First-principles data

[r2SCAN+rVV10] amorphous Y2O3 network, reaction Y-O + HCl → Y-Cl + H-O of one molecule with one Y-O bond, single 2.19 Å bond chosen for a low TS, attacked Y in YO_6 coordination, leaving O in OY_3 coordination with angles of 113° and 124° to the bond, before the molecule comes (remark: a learned potential made the glass): q_Bader(attacked Y) = 2.19 e, QTAIM charge of the leaving O atom = -1.46 e